{"compound": "monoclinic BiTm2Na3Se6", "space_group": "#12", "method": "r²SCAN+rVV10", "V/N [Å³ per atom]": 25}
{"compound": "triclinic Pu3BaK2O12", "space_group": "#2", "method": "r²SCAN+U", "net spin moment [μB/atom]": 0.1}